- In0.75Ga0.25P–Cd0.0625Mg0.9375Se heterointerface grown on GaAs0.625Sb0.375(110): HSE06 with spin–orbit coupling (remark: this method failed a lab check: barrier for electrons) electron barrier from the first layer into the second 0.625 eV